At the r2SCAN+DMFT at 600 K, paramagnetic level, chromium trifluoride [R-3c] shows a largest dynamically screened local magnetic moment along a single axis in the paramagnetic phase (DMFT) of 2.94 Bohr magnetons.

At the r2SCAN+DMFT at 600 K with U = 9 eV and a fixed double counting, paramagnetic level, CCTO [Im-3] (u: 9.0, double counting: fixed, kelvin: 600) shows a largest dynamically screened local magnetic moment along a single axis in the paramagnetic phase (DMFT) of 0.76 Bohr magnetons and a largest equal-time local moment along one axis in DMFT of 0.89 Bohr magnetons.